Calculated properties

the gas-phase dissociative electron attachment e⁻ + GeMe(NH2) → Ge(NH2)⁻ + CH3 was studied in CCSD(T)//ωB97X-D3(BJ) (remark: not checked against measurements), where its 0 K thermochemical threshold energy equals 2.51 eV.
amorphous In$_{2}$O$_{3}$ containing an H_i defect was studied in DFT-HSE06 (remark: a learned potential made the glass; not checked against measurements; the RPA puts such levels lower in energy), where its standard deviation across defect sites of the +1/-1 thermodynamic transition level (non-hydride configurations excluded at charge -1) equals 0.17 eV.
Within LAK on r2SCAN geometries, an H atom (neighbours In at 1.84 Å (which has 4 O), In at 2.00 Å (4 O); nearest O at 2.65 and 2.74 Å) at an O vacancy holding one H (charge +1; as H on metal; the missing O was bonded to 2 In and 1 Zn; nearest metals In at 2.0 Å, In at 2.2 Å, Zn at 2.6 Å, Ga at 3.4 Å and Ga at 3.6 Å) in InGaZnO$_{4}$ in the amorphous state (remark: such values missed their lab check, which had only other elements; a learned potential made the glass; includes a lasting rearrangement of the glass) is found to have a ²H quadrupole coupling constant C_Q of 0.046 MHz and an electric field gradient asymmetry parameter of 0.66.
Within r2SCAN+rVV10, the etch step (*Si)2(*SiH)CH + F2(g) → (*Si)2CHF + *SiHF (F2 breaking the C-Si dimer bond; C in place of the reacting Si atom) on H-Si(100) surface (2×1, 1 H on each dimer atom) (1.18 nm² cell) (remark: its k-points omit Γ, so the gap may be too wide) is found to have a highest occupied level of the slab relative to the vacuum level before reaction of -5.20 eV and a slab LUMO energy vs. vacuum before the reaction step of -3.56 eV.
Ru on Ge's site in α-quartz GeO2 (space group P3121) was studied in DFT-r2SCAN (remark: this charge state isn't settled), where its shortest Ru–O bond length, q = 0 equals 1.84 Å and its Ru displacement from the ideal lattice site, charge state 0 equals 0.34 Å.
Within transition-state theory on ωB97M-V//r2SCAN+rVV10, the reaction SnCl4(g) + H* → SnCl3* + HCl(g) (exchange with a surface group; the two bonds swap partners) at a surface Ge atom next to Si on Si(001)-2x1:H (2.36 nm² cell) (remark: not checked against measurements; a lower path may exist) is found to have a log10 k (s⁻¹) for barrier crossing from the adsorbed state, 800 °C of 5.8 and a log10 k (s⁻¹) for barrier crossing from the adsorbed state, 1000 °C of 7.0.
The reaction Mo(CO)6 → MoC6O6(NH2)* (in which the surface's Si-N bond parts, with what it took from the surface in brackets) at a full inhibitor layer of butanal (bound by butanal → C4H8O*; 0.9 per nm²) on amorphous Si$_{3}$N$_{4}$ with 4.3 NH$_{2}$ and 4.3 NH per 100 Å² of surface (1.16 nm² cell) was studied in r2SCAN+rVV10 (remark: not checked against measurements; from a constrained structure, not a true saddle; its edge-sharing tetrahedra may be unusually reactive; one patch of a glass that a learned potential made; the slab has a lower form), where its E$_{TS}$ − E(separated reactants) equals 0.87 eV, its activation barrier from the adsorbed state equals 1.46 eV and its change in transition-state energy due to the inhibitor (inhibited − uninhibited, most favorable site on each) equals -0.13 eV.
Within ωB97M-V//r2SCAN+rVV10, Ta(NMe2)5 adsorbed on amorphous HfO2 with 6.7 OH per nm² (coverage 0.84 per nm², intact) (remark: not checked against measurements; one small patch, and a learned potential made the glass; a bond of the surface opens) is found to have an E$_{ads}$ (negative for stable adsorption) of -1.84 eV.